{"compound": "TiPtGe2", "space_group": "Pmc21, #26", "system": "under uniaxial strain of +1.5% in the [010] direction", "method": "DFT (PBEsol)", "lattice constant a [Å]": 3.305, "lattice constant b [Å]": 6.530, "lattice constant c [Å]": 6.050, "density [g/cm³]": 9.874, "mean distance to the nearest neighbour [Å]": 2.549, "shortest distance from Ge to its first shell of neighbours [Å]": 2.505}
{"compound": "Mn3FePd2", "space_group": "P4/mmm", "method": "PBEsol+DMFT", "largest lasting moment of a d shell in the paramagnet [μB]": 3.893, "largest instantaneous moment of a d shell [μB]": 3.986}